Q: What does DFT-r2SCAN give for NaLa₂TaO₆ (No. 14) (+3% [010]/[001] shear strain)?
A: The computed minimum direct band gap is 4.611 eV.

Q: What does mTASK give for LiZnCdGaSe₄ (No. 82)?
A: The computed minimum direct band gap is 3.210 eV.

Q: What does DFT-HSE06 give for ordered SnS₀.₂Se₀.₆Te₀.₂ (No. 107) (uniaxially strained by -2% along [001]) (remark: doubtful: the gap is so narrow that the bands may be crossed or inverted)?
A: The computed minimum direct band gap is 0.176 eV.

Task: estimate the DFT-HSE06 result for gallium dibromide (No. 8).
Answer: computed minimum direct band gap 3.858 eV and m_h* (harmonic average over directions) 0.640 m₀